Computed values

Q: What does ωB97X-D3(BJ) give for gaseous Te(OH)(OEt)⁺ (doublet, cation of: ethoxo(hydroxo)tellurium)?
A: The Hirshfeld charge on the Te atom is 0.90 e, the Hirshfeld charge on the hydroxo ligand is 0.00 e, the Hirshfeld charge on the ethoxo ligand is 0.10 e, the Hirshfeld spin population on the Te atom is 0.72, the Hirshfeld spin population on the hydroxo ligand is 0.09 and the Hirshfeld spin population on the ethoxo ligand is 0.19.